Calculated properties

Compound	Space group	Method	V/N [Å^3/atom]
TiTaAlC	#164	DFT-r2SCAN	14.1